Within r²SCAN shifted to the HSE06 gap, Pd2V2O7 in C2/c is found to have a refractive index at 589 nm for light polarized along a of 2.00, an index of refraction at 589 nm for light polarized perpendicular to the ab-plane of 2.56 and a refractive index along the b axis at 589 nm of 2.58.
orthorhombic BeSnCl4 in No. 31 was studied in r²SCAN+rVV10 shifted to the HSE06 gap, where its refractive index at 589 nm for light polarized along a equals 2.01, its refractive index along the b axis at 589 nm equals 2.01 and its refractive index along the c axis at 589 nm equals 2.05.
Within r²SCAN shifted to the HSE06 gap, NaNbO3 in Pnma is found to have a refractive index at 589 nm for light polarized along a of 2.34, a refractive index along the b axis at 589 nm of 2.34 and a refractive index along the c axis at 589 nm of 2.33.
monoclinic Li3FeIn2O6 in No. 12 was studied in r²SCAN+U shifted to the HSE06 gap, where its index of refraction at 589 nm for light polarized perpendicular to the ab-plane equals 1.94, its refractive index at 589 nm for light polarized along a equals 2.03 and its refractive index along the b axis at 589 nm equals 2.04.
Within r²SCAN+rVV10 shifted to the HSE06 gap, triclinic C22H30MgN4O12 in No. 2 is found to have a real part of the refractive index at 589 nm with the electric field 20° off the a axis of 1.58, a refractive index at 589 nm for light polarized at 33° to b of 1.80 and an index of refraction at 589 nm for light polarized 37° from the c-axis of 1.83.
Within r²SCAN+rVV10 shifted to the HSE06 gap, RbH2SI in Pmma is found to have a refractive index at 589 nm for light polarized along a of 1.65, a refractive index along the b axis at 589 nm of 1.76 and a refractive index along the c axis at 589 nm of 1.75.
triclinic In(SeO3)F in No. 2 was studied in r²SCAN shifted to the HSE06 gap, where its real part of the refractive index at 589 nm with the electric field 31° off the a axis equals 1.72, its index of refraction at 589 nm for light polarized 20° from the c-axis equals 1.87 and its refractive index at 589 nm for light polarized at 30° to b equals 1.88.
Within r²SCAN+rVV10 shifted to the HSE06 gap, triclinic C10H15Cl in No. 2 is found to have a refractive index at 589 nm for light polarized at 10° to b of 1.66, an index of refraction at 589 nm for light polarized 27° from the c-axis of 1.66 and a real part of the refractive index at 589 nm with the electric field 33° off the a axis of 1.72.
monoclinic Ba3Ga2N4 in No. 15 was studied in r²SCAN shifted to the HSE06 gap, where its index of refraction at 589 nm for light polarized 34° from the c-axis equals 2.63, its refractive index along the b axis at 589 nm equals 2.72 and its real part of the refractive index at 589 nm with the electric field 31° off the a axis equals 2.77.
Within r²SCAN+U shifted to the HSE06 gap, monoclinic NaMn2Mo2O10H3 in No. 12 is found to have a refractive index along the b axis at 589 nm of 1.97, an index of refraction at 589 nm for light polarized 10° from the c-axis of 1.99 and a real part of the refractive index at 589 nm with the electric field 36° off the a axis of 2.09.
monoclinic ScPaVO6 in No. 5 was studied in r²SCAN shifted to the HSE06 gap, where its real part of the refractive index at 589 nm with the electric field 33° off the a axis equals 2.21, its index of refraction at 589 nm for light polarized 33° from the c-axis equals 2.28 and its refractive index along the b axis at 589 nm equals 2.31.
Within r²SCAN+rVV10 shifted to the HSE06 gap, Na2LiCdBr5 in Cmc21 is found to have a refractive index at 589 nm for light polarized along a of 1.86, a refractive index along the b axis at 589 nm of 1.87 and a refractive index along the c axis at 589 nm of 1.86.
Within r²SCAN+rVV10 shifted to the HSE06 gap, triclinic C12H9BrN2O2S in No. 2 is found to have a refractive index at 589 nm for light polarized at 31° to b of 1.59, a real part of the refractive index at 589 nm with the electric field 32° off the a axis of 1.97 and an index of refraction at 589 nm for light polarized 25° from the c-axis of 2.24.
Within r²SCAN shifted to the HSE06 gap, orthorhombic Sr3TeO4I2 in No. 38 is found to have a refractive index at 589 nm for light polarized along a of 2.04, a refractive index along the b axis at 589 nm of 2.04 and a refractive index along the c axis at 589 nm of 1.94.
monoclinic Tl3NpF7 in No. 8 was studied in r²SCAN shifted to the HSE06 gap, where its principal refractive index at 589 nm (axis close to the bc-plane normal) equals 1.69, its refractive index along the b axis at 589 nm equals 1.72 and its index of refraction at 589 nm for light polarized 3° from the c-axis equals 1.74.
Ag4TiSe4 in I-42m was studied in r²SCAN+rVV10 shifted to the HSE06 gap, where its refractive index at 589 nm (E ⊥ c) equals 3.20 and its refractive index along the c axis at 589 nm equals 3.19.
Within r²SCAN+rVV10 shifted to the HSE06 gap, triclinic C11H10Cu2I2N2S in No. 2 is found to have an index of refraction at 589 nm for light polarized 35° from the c-axis of 1.86, a refractive index at 589 nm for light polarized at 34° to b of 2.10 and a real part of the refractive index at 589 nm with the electric field 11° off the a axis of 2.26.
Within r²SCAN+rVV10 shifted to the HSE06 gap, orthorhombic VC10N2H8F3 in No. 23 is found to have a refractive index at 589 nm for light polarized along a of 1.56, a refractive index along the b axis at 589 nm of 1.83 and a refractive index along the c axis at 589 nm of 2.19.
PrGdCu2O2S2 in P4mm was studied in r²SCAN shifted to the HSE06 gap, where its refractive index at 589 nm (E ⊥ c) equals 2.70 and its refractive index along the c axis at 589 nm equals 2.55.
Ba2AuN in R-3m was studied in r²SCAN+rVV10 shifted to the HSE06 gap, where its refractive index at 589 nm (E ⊥ c) equals 3.68 and its refractive index along the c axis at 589 nm equals 4.27.
monoclinic C17H14AgClN2O5 in No. 11 was studied in r²SCAN+rVV10 shifted to the HSE06 gap, where its real part of the refractive index at 589 nm with the electric field 50° off the a axis equals 1.58, its refractive index along the b axis at 589 nm equals 1.75 and its index of refraction at 589 nm for light polarized 38° from the c-axis equals 2.54.
trigonal KAgReCl6 in No. 163 was studied in r²SCAN+rVV10 shifted to the HSE06 gap, where its refractive index at 589 nm (E ⊥ c) equals 1.96 and its refractive index along the c axis at 589 nm equals 1.87.
Within r²SCAN+rVV10 shifted to the HSE06 gap, monoclinic Ba2ThMg2Bi4 in No. 12 is found to have an index of refraction at 589 nm for light polarized 15° from the c-axis of 4.01, a refractive index along the b axis at 589 nm of 4.50 and a real part of the refractive index at 589 nm with the electric field 35° off the a axis of 4.56.
monoclinic Al(OH)2At·2H2O in No. 15 was studied in r²SCAN+rVV10 shifted to the HSE06 gap, where its refractive index along the b axis at 589 nm equals 1.74, its index of refraction at 589 nm for light polarized 5° from the c-axis equals 1.74 and its principal refractive index at 589 nm (axis close to the bc-plane normal) equals 1.80.